First-principles data

WC gives ordered SrHf0.5Ti0.5Se3 in #99 a calculated band gap of 0.00 eV. HSE06 gives ordered SnCdS1.5Te0.5 in #99 a calculated band gap of 0.00 eV. rSCAN gives CoGaGe in #129 (+1.2% equibiaxial strain in (001)) a calculated band gap of 0.00 eV. PBEsol gives ZrMnPt2 in Pmmm (-0.5% biaxial strain in the (001) plane) (remark: not the ground state) a calculated band gap of 0.00 eV. PBEsol predicts that La2Ni4CuSi3 in #115 (ε_biax = -1.5% in the (110) plane, all other strains zero) has a calculated band gap of 0.00 eV. r²SCAN+D3(BJ) gives elemental sulfur in #14 (-3.6% axial strain in the [001] direction) a calculated band gap of 2.42 eV. When unstrained S (orthorhombic, Fddd) is measured, the band gap is 2.6 eV. PBEsol gives Ni6CuAgGa4 in I4/mmm (+3% biaxial strain in the (100) plane, other dimensions held) a calculated band gap of 0.00 eV. HSEsol predicts that CsTlCu2Br4 in #23 (remark: doubtful: this method may have relaxed the cell to another structure than the given one) has a calculated band gap of 3.98 eV.